Simulation summary

Calculations on V-doped SiGe (F-43m, 7.3×10²⁰ cm⁻³, 3.12% of Si sites substituted) (ordered alloy supercell, periodic charge-neutral doping, pristine r2SCAN lattice constants, SOC not included) with r2SCAN (remark: not checked against measurements) yield a conduction valley offset ΔE_L from the band edge (undoped host) of 0.421 eV and a doping shift ΔE_L − ΔE_c of the CB valley at L relative to the band edge of 0.011 eV. With LAK on r²SCAN geometries, we obtain for I-substituted ZnTe (F-43m, Te-site dopant fraction 6.25%, dopant concentration 1.1×10²¹ cm⁻³) (without spin-orbit coupling, r2SCAN+rVV10 cell size and shape kept as before doping, periodically spaced neutral dopants) (remark: not checked against measurements) a conduction valley offset ΔE_L from the band edge (undoped host) of 0.256 eV and a doping shift ΔE_L − ΔE_c of the CB valley at L relative to the band edge of 0.030 eV. Calculations on N-doped ZnTe (F-43m, 5.6×10²⁰ cm⁻³, 3.12% of Te sites substituted) (without spin-orbit coupling, r2SCAN+rVV10 cell size and shape kept as before doping, periodically spaced neutral dopants) with LAK on r²SCAN geometries (remark: not checked against measurements) yield a conduction valley offset ΔE_L from the band edge (undoped host) of 0.255 eV and a doping shift ΔE_L − ΔE_c of the CB valley at L relative to the band edge of 0.536 eV.